formula, space group, case, theory, result
Nb2VRu6Zn3, Immm, -, r2SCAN, B0 240 GPa
GeBi2Se4, R-3m, "sheet, 1 layer", r²SCAN+rVV10, formation energy per atom -0.3 eV/atom
RhRuZrMg(110) surface, "F-43m, No. 216", 6.7 Å slab, r2SCAN, work function φ 4.3 eV
CoFeTi2Sb2(110) surface, "I-42d, No. 122", 4.1 Å slab, WC, magnetization M 0.1 μB/atom